Computed values

With r2SCAN ΔSCF on r2SCAN+rVV10 geometries, we obtain for a surface O atom (bonded to H, and to O of the adsorbate; accepting an H bond from O, donating an H bond to O; 0.1 Å above the adsorbate-free surface's top heavy atom) beside reacted atomic O (turned into HO2 (with OH from the slab, on Si)) on α-quartz SiO2(0001) with 9.7 geminal silanols per nm² (coverage 0.70 per nm²) (remark: its lab check passed, but had no case like this; other products may be lower) an initial-state contribution to the O 1s core-level shift relative to the substrate peak of 1.46 eV.
Calculations on acidic Si–O hydrolysis (cluster: Si(OH)<sub>3</sub>-OSi(OH)<sub>3</sub>, model for: SiO<sub>2</sub>, etchant: aq. H<sub>3</sub>O⁺) (4 additional explicit H₂O, etchant at 1 mol L⁻¹, associative reaction path) with ωB97M-V/SMD//B3LYP-D4 (remark: this method missed its lab check; probably too high, as the hydronium must stay beside the bond) yield a Δ‡G at 25 °C (greatest increase from the reactants or any preceding local minimum) of 80.9 kJ mol⁻¹, a log10 of the Eyring rate constant per bond (s⁻¹) at 25 °C and 1 M etchant of -1.4 and a common logarithm of the per-bond second-order rate constant k<sub>2</sub> in L mol⁻¹ s⁻¹ (Eyring theory, 25 °C, infinite dilution) of -1.4.
Calculations on an O atom (neighbours In at 2.14 Å (which has 5 O), In at 2.18 Å (5 O), In at 2.22 Å (4 O), In at 2.23 Å (5 O); 2.48 Å from the defect) at an O vacancy (charge 0; the missing O was bonded to 3 In; nearest metals In at 1.5 Å, In at 1.9 Å, In at 2.9 Å, In at 3.5 Å and In at 3.7 Å) in amorphous In-Ga-Zn-O (In:Ga:Zn = 4:1:1) with HSE06 on r2SCAN geometries (remark: such values missed their lab check; a learned potential made the glass; the structure isn't a minimum in HSE06; the sign means little, as η is near 1) yield a ¹⁷O quadrupolar coupling constant C_Q of 1.13 MHz and an EFG tensor asymmetry of 0.95.
Calculations on Me-amd* + SiH<sub>3</sub>* formation from SiH<sub>3</sub>N(C(CH<sub>3</sub>)(NCH<sub>3</sub>))(CH<sub>3</sub>)* on (111)-oriented, Si-terminated CoSi<sub>2</sub> (Me-amd: N,N'-dimethylacetamidinate) with harmonic transition-state theory on RPBE//rev-vdW-DF2 yield a base-10 logarithm of the per-site reverse rate constant in s⁻¹ at 300 °C and unit coverages of -6.0 and a log10 of the reactive uptake coefficient per gas-surface collision at T = 300 °C of -19.3.
Calculations on a shorted capacitor of polar (Pca21) Hf0.5Zr0.5O2 (111) between Ru(0001) electrodes (6 cation planes thick, ordered alloy, hcp Ru strained to fit the film, abrupt single-domain model, polarization counted from cubic fluorite, with 1/2 O removed and 1/2 N added for each outermost cation at its top interface, polarized toward the top interface, planes counted from the interface that the polarization points away from) with r2SCAN+rVV10 (remark: not checked against measurements) yield an out-of-plane polar offset Δz(cation–anion) at cation plane 1 of 0.14 angstrom, an out-of-plane polar offset Δz(cation–anion) at cation plane 2 of 0.17 angstrom, an out-of-plane polar offset Δz(cation–anion) at cation plane 3 of 0.16 angstrom, an out-of-plane polar offset Δz(cation–anion) at cation plane 4 of 0.16 angstrom and an out-of-plane polar offset Δz(cation–anion) at cation plane 5 of 0.16 angstrom.
With r2SCAN+rVV10//rev-vdW-DF2, we obtain for the reaction cyclo[C(CH2CH3)CH2CHCHCHCH]* → PhEt* + H* on Ru(10-11) (PhEt: ethylbenzene) (remark: not checked against measurements) a Δ<sub>r</sub>E for separately adsorbed species of -0.87 eV.
Calculations on P substituting for one Al atom at a depth of 2.1 Å in Al/Co-terminated CoAl(110) with BEEF-vdW on rescaled rev-vdW-DF2 geometries (remark: the same calculation in rev-vdW-DF2 missed its lab check on pure metals) yield a substitutional impurity formation energy (μ_P set by gaseous PH<sub>3</sub> minus 3/2 H<sub>2</sub>, μ_Al by bulk solid Al) of -0.05 eV and a seg. energy (ref. like site at depth 4.1 Å, negative favors this site) of -0.49 eV.
With ωB97M-V//ωB97X-D3(BJ), we obtain for the gas-phase dissociation BF2I⁺ → BFI⁺ + F (remark: not checked against measurements) a ΔE<sub>diss</sub>(0 K) of 4.37 eV.